Calculated properties

| crystal | case | method | result |
|---|---|---|---|
| titanium diselenide | two-dimensional (2D) nanosheet, +1.5% biaxial strain in its plane | GFN1-xTB (tight binding) | wavenumber of the lowest-lying optical phonon at the Brillouin zone centre (negative if imaginary) 141.6 cm^-1 |
| cubic rubidium cadmium chloride | on the lattice of CsCdCl3 | PBEsol+D3 | arithmetic mean of the Voigt and Reuss shear moduli 17.50 GPa; Hill Young's modulus E_H 45.36 GPa; C11 70.27 GPa; C12 20.46 GPa; C44 13.78 GPa |